amorphous HfO2 with 6.7 F per nm², surface F atom (bonded to 2 Hf; 1.6 Å below the adsorbate-free surface's top heavy atom) beside intact adsorbed WF6, coverage 0.84 per nm²
functional: PBEsol ΔSCF on r2SCAN+rVV10 geometries
remark: its lab check passed, but had no case like this; one small patch, and a learned potential made the glass; the surface is metastable, as it has a lower form; a bond of the surface opens
BE(F 1s) relative to E_vac of the surface prior to adsorption (single-line experimental calibration): 690.95 eV

Mo substituting for Cu at the coincidence interface of Al-terminated θ-CuAl2(001) with O-terminated α-quartz SiO2(0001), one solute atom per 1.08 nm², matched at 3:5 surface cells, rotated by 15°, SiO2 strained by 3.5% and -0.4%
functional: DFT (PBEsol)
remark: not checked against measurements; an idealized interface, with no sites tried inside the SiO2; the partner has distorted
lowest segregation energy, referenced to a substitutional site in bulk CuAl2 (negative values favour segregation): -1.13 eV

rhombohedral MoS2, erbium dopant on a molybdenum site, growth conditions chosen to minimise the dopant's formation energy, chemical potentials of -5.88 eV (Er) and -2.91 eV (Mo) referenced to the elements
functional: r2SCAN+rVV10 with HSE06 band edges + a hydrogenic model with r2SCAN's band mass
remark: the guest's 4f shell is frozen; not checked against measurements
formation energy in the 0 charge state with the Fermi level at the valence band maximum: 3.83 eV

HNMe2 adsorbed on AlN(10-10), with one F on each top Al and one H on each top N, coverage 1.08 per nm², intact
functional: RPBE-D3//r2SCAN+rVV10
remark: not checked against measurements
E_ads (negative for stable adsorption): -0.79 eV

amorphous InGaZnO4 of low density (5.24 g/cm³), metal atom (of those within 4 Å) whose 1s level changes most at interstitial H (charge +1)
functional: r2SCAN ΔSCF
remark: not checked against measurements; a learned potential made the glass; without the cell's charged background, about 0.2 eV higher per unit of positive charge; some sites aren't minima in HSE06; some sites include a lasting rearrangement of the glass
Ga 2p XPS binding-energy shift from the element's average in the defect-free film (mean over 13 Ga-occupied sites): 0.27 eV
lowest shift in Ga 2p core-electron binding energy (ΔCEBE) among 13 gallium sites, measured from the gallium mean in the defect-free film: -0.03 eV
Ga 2p core-level shift (CLS) from the mean Ga 2p BE of the defect-free film, maximum across the 13 sites that are Ga: 0.63 eV

corundum-type Ga2O3, chlorine dopant on an oxygen site, BTE-RTA, T = 300 K, q = +1, n_def = 1e20 cm⁻³, carrier-phonon scattering not included
functional: r2SCAN + T-matrix and Boltzmann transport
remark: this method missed its lab check on dopants that give free carriers; the defect's scattering is probably a little low
phonon frequency at 50% cumulative lattice thermal conductivity: 2.5 THz
MFP at the 50% point of the phonon thermal conductivity accumulation function: 68 nm

amorphous indium-zinc oxide (2:1 In:Zn), O atom (bonded to 3 In and 1 Zn at 2.00 to 2.30 Å), sample 8, generated by quenching, no defect introduced
functional: LAK on r2SCAN geometries
remark: such values missed their lab check; a learned potential made the glass
¹⁷O quadrupolar coupling constant C_Q: 1.80 MHz

NH2(ads) on Ir(100), surface cell area 1.19 nm²
functional: rev-vdW-DF2
remark: the surface itself rearranges; a forced packing, past saturation
average formation energy per adsorbate at a coverage of 14.3 nm⁻², relative to gas-phase NH3 and H2: 0.07 eV

rhombohedral YOF [R-3m], Pt on Y's site
functional: DD-RSH-CAM
remark: a further charge may be stable; the carriers may be the host's own; a charge may not be stable
maximum stable charge state: 3 e

Al(C2H5)3 adsorbate on Al-terminated Al3Ti(110) bearing 10.0 Cl atoms nm⁻², surface cell area 1.4 nm²
functional: rev-vdW-DF2
remark: this method missed its lab check on clean surfaces; the surface itself rearranges; the layer has a lower arrangement that the search missed; may include a further rebuilding of the surface
adsorption energy (negative values indicate binding): -0.79 eV

Si₂Ge≡Ge• centre near the SiO2/relaxed Si0.75Ge0.25(001) interface, 0.9 Å into the Si0.75Ge0.25 from interface 1, total charge 0, reaction: Ge• + HF → Ge-F + H
functional: HISS
remark: one path at one site in one model; not checked against measurements
reaction energy from isolated reactants to isolated products: 1.02 eV

wurtzite Zn0.67Mg0.33O doped with Ga (4.17% of cation sites), charge-compensated by cation vacancies (2.08% of cation sites), stress-free, one Zn29Mg16Ga2O48 SQS, most favourable unconstrained ferroelectric reversal path identified in a cell of 48 f.u.
functional: DFT (r2SCAN)
remark: not checked against measurements
energy barrier for polarization reversal: 42.4 meV per formula unit

amorphous In-Ga-Zn oxide (In:Ga:Zn = 1:1:2), O atom (bonded to 2 Ga and 1 Zn; 3.11 Å from the defect) at an O vacancy with one H 3.7 Å away (charge -1; as H on metal; the missing O was bonded to 2 Ga and 1 Zn; the metals nearest to the vacant site are Zn at 1.4 Å, In at 1.9 Å, Zn at 2.3 Å, Ga at 3.0 Å and Zn at 3.3 Å)
functional: HSE06 on r2SCAN geometries
remark: such values missed their lab check; a learned potential made the glass; metals trap two of the electrons, and in HSE06 such forms are almost never as stable as charge +1
¹⁷O quadrupolar coupling constant C_Q: 5.89 MHz

the aqueous cleavage of the Sn-O bond of Sn(OH)3-OIn(OH)2(H2O) (a cluster model of an oxide of In, Ga, Zn or Sn, such as IGZO or ITO) by acid hydrolysis with H3O⁺, 3 further explicit waters, etchant at 1 mol/L, hydrolysis
functional: ωB97M-V/SMD//B3LYP-D4
remark: this method missed its lab check; the change with temperature is unreliable; the metal has fewer neighbors than in many solids, so may react far more easily than its film; the metal may hold too few waters; ωB97M-V's barriers on metals are below measured ones; forms with a further bridge, which can be much lower, were left out
overall free-energy barrier ΔG‡ (80 °C, largest climb from the reactants or any earlier minimum): 57.9 kJ mol⁻¹
log10(k_Eyring/s⁻¹) per bond at 80 °C with 1 mol/L etchant: 4.3
overall free-energy barrier ΔG‡ (160 °C, largest climb from the reactants or any earlier minimum): 60.1 kJ mol⁻¹
log10(k_Eyring/s⁻¹) per bond at 160 °C with 1 mol/L etchant: 5.7

tungsten carbide (W2C) [#162], calcium dopant on a tungsten site
functional: DFT (r2SCAN)
remark: not checked against measurements
dissolution energy of Ca with elemental bulk Ca and W as reference states: 1.02 eV

fluorine interstitial (F_i) in amorphous In-Ga oxide with In:Ga = 3:1, charge state -1, fluoride ion, F–In bond lengths 2.06 and 2.17 Å
functional: DFT (r2SCAN)
remark: a learned potential made the glass
highest local vibrational mode frequency of the defect (harmonic, frozen host): 426 cm-1
Bader charge q_Bader of that F: -0.77 e